Computed values

compound & space group & method & V/N [Å³/atom] \\
\hline
ordered GaSe$_{0.5}$S$_{0.5}$ & P$\bar{3}$m1 & revPBE+D3(BJ) & 22.9 \\